| Crystal | Space group | System | Functional | Remark | Result | experiment |
|---|---|---|---|---|---|---|
| h-BN | P63/mmc | at 3 GPa | DFT (r2SCAN) | - | conduction-band effective mass 0.46 m_0 | - |
| InGa2P3 | I-4m2 | +0.75% isotropic strain within the (110) plane | HSE06@PBE | - | calculated Eg 1.96 eV | - |
| CdZn5S6 | P3m1 | +3% isotropic strain within the (0001) plane | DFT (PBEsol) | - | lattice parameter a 3.942 Å; cell length c 18.62 Å; mass per unit volume 4.186 g cm⁻³; average nearest-neighbor distance 2.347 Å; shortest bond length from Zn to its first coordination sphere 2.324 Å; longest Zn bond length in the first coordination shell 2.380 Å | - |
| Ga4TeSe3 | P3m1 | - | PBE+D3(BJ) | - | mean atomic volume 26.0 Å3/atom | - |
| Li2PtOsO6 | R-3 | -3% isotropic strain within the (0001) plane | DFT (PBE) | - | lattice parameter a 4.983 Å; cell length c 13.74 Å; mass per unit volume 8.348 g cm⁻³; average nearest-neighbor distance 1.893 Å; shortest bond length from Os to its first coordination sphere 1.920 Å; longest Os bond length in the first coordination shell 1.920 Å | - |
| W4STe7 | P3m1 | - | rev-vdW-DF2 | - | formation energy per atom -0.13 eV per atom | - |
| LiBiZr2O6 | P4/mmm | - | DFT (PBE) | - | minimum optical phonon frequency ω_min at the Γ point (imaginary modes negative) -232.4 cm-1 | - |
| VSeTe | P-3m1 | - | optB88-vdW | - | magnetic moment 0.30 Bohr magnetons per atom | - |
| LaYGa2O6 | I-42m | - | DFT (PBEsol) | - | formation energy per atom -2.77 eV per atom | - |
| YScInN3 | C2/m | at 8 GPa | WC | - | conduction-band effective mass 0.39 m_0 | - |
| LaLuAl2O6 | P-3m1 | P = 3 GPa | PBE0@PBE | - | calculated Eg 6.10 eV | - |
| CaMgAgN | F-43m | same cell size and shape as BaMgAgN | DFT (PBE) | - | calculated Eg 0.00 eV | - |
| TaRuCoAl | P4mm | at 6 GPa | DFT (PBEsol) | - | lattice parameter a 3.040 Å; cell length c 5.749 Å; mass per unit volume 11.50 g cm⁻³; average nearest-neighbor distance 2.563 Å; shortest bond length from Co to its first coordination sphere 2.551 Å; longest Co bond length in the first coordination shell 3.040 Å | - |
| Ga5AlN5P | Cm | - | DFT-LDA | doubtful: it includes the strain energy of another functional's geometry | formation energy per atom -0.64 eV per atom | - |
| zinc-blende GaSb | F-43m | +3% uniaxial strain along [110] | DFT (PBE) | - | mass per unit volume 5.215 g cm⁻³; average nearest-neighbor distance 2.693 Å; shortest bond length from Ga to its first coordination sphere 2.693 Å; longest Ga bond length in the first coordination shell 2.720 Å; mean ε_trans -0.678 % | unstrained GaSb (F-43m): density = 5.6137 g/cm³ (single crystal, 298 K) |
| TiBr2 | P-3m1 | - | DFT-LDA | - | mean atomic volume 21.2 Å3/atom | - |